DFT results

crystal	method	remark	result
K atom adsorbed on the surface of a freestanding 1T-ZrS2 monolayer	r2SCAN+rVV10	-	stable defect charge q (E_F = midgap) 1 e
an adatom of Se on free-standing monolayer 2H-WS2	rev-vdW-DF2	-	stable defect charge q (E_F = midgap) 0.00 e
in-layer Se interstitial in free-standing 2H Janus WSSe monolayer	r2SCAN+rVV10	-	stable defect charge q (E_F = midgap) 0.00 e
S_i (intralayer) in free-standing monolayer 1T-PtS2	dielectric-dependent range-separated hybrid r2SCAN	a further charge may be stable	stable defect charge q (E_F = midgap) 0.00 e; highest thermodynamically stable charge state 1 e; lowest thermodynamically stable charge state -1 e
free-standing 2H-WSe2 monolayer with an adsorbed P atom	HSE06 hybrid DFT	-	stable defect charge q (E_F = midgap) 0.00 e; highest thermodynamically stable charge state 1 e; lowest thermodynamically stable charge state -1 e
Mo-for-Pt substitution in a freestanding 1T-phase PtSe2 monolayer	rev-vdW-DF2	-	stable defect charge q (E_F = midgap) 0.00 e
an adatom of Bi on free-standing monolayer 1T-SnS2	HSE06 hybrid DFT	a further charge may be stable	stable defect charge q (E_F = midgap) 1 e; highest thermodynamically stable charge state 2 e; lowest thermodynamically stable charge state 0.00 e
Bi-for-S substitution in a freestanding 1T-phase HfS2 monolayer	r2SCAN+rVV10	a further charge may be stable	stable defect charge q (E_F = midgap) 1 e
S-site CN substitutional in a freestanding trigonal-prismatic (2H) MoS2 monolayer	rev-vdW-DF2	-	stable defect charge q (E_F = midgap) 0.00 e
freestanding 2H-phase MoSe2 monolayer with two neighboring Se vacancies in the same Se plane	rev-vdW-DF2	-	stable defect charge q (E_F = midgap) 0.00 e
substitutional Re on the Mo site next to Te vacancy in freestanding 2H-MoTe2 monolayer	HSE06 hybrid DFT	-	stable defect charge q (E_F = midgap) 0.00 e; highest thermodynamically stable charge state 1 e; lowest thermodynamically stable charge state -1 e
vacancy of N beside a vacancy of N in free-standing monolayer h-BN	dielectric-dependent range-separated hybrid r2SCAN	-	stable defect charge q (E_F = midgap) 0.00 e; highest thermodynamically stable charge state 1 e; lowest thermodynamically stable charge state -1 e
vacancy of Se in free-standing monolayer PdSe2 (pentagonal)	dielectric-dependent range-separated hybrid r2SCAN	a charge is only barely stable	stable defect charge q (E_F = midgap) 0.00 e; highest thermodynamically stable charge state 1 e; lowest thermodynamically stable charge state -2 e